B1 Ta4 Zn1 in P4/mcc, no. 124 (compare: mixture) was studied in LDA, where its volume in the local-density approximation equals 14.45 Å³/atom and its energy of formation ΔE_f (DFT-LDA) equals -0.321 eV/atom.
Within r²SCAN, K1 Li1 Te1 in P4/nmm, no. 129 is found to have a total magnetic moment per atom of 0.00 μ_B/atom.
The (001) face of Co3 Fe1 Ge1 in Cmcm, no. 63 was studied in r²SCAN, where its surface energy equals 2.02 J m⁻².
Within the RPA on the spins' coupling (on r2SCAN+U's orbitals), BaY2NiO5 in Immm is found to have a FM stabilisation energy in the random-phase approximation (RPA) of -57 meV per magnetic atom and a RPA cation–anion–cation exchange constant of -28.3 meV.
Within HSEsol, Sb2(SO3)2(SO4) in C2/c is found to have a volume per atom of 14.4 Å³/atom.
Within AFQMC on cohesion (against r2SCAN+rVV10), O1 Sb2 Sr4 in I4/mmm, no. 139 is found to have an AFQMC correction to the cohesive energy of -0.22 eV/atom.
Within r²SCAN, double perovskite Sr2CdTeO6 is found to have a r2SCAN electronic dielectric constant of 3.84.
The (011) face of In5 Ni1 in Pmma, no. 51 (treated as non-magnetic) was studied in r²SCAN, where its surface energy equals 0.53 J m⁻².